G0W0 from r²SCAN run on cubic K₃TeF (space group Pm-3m) finished: calculated band gap by G0W0 = 4.70 eV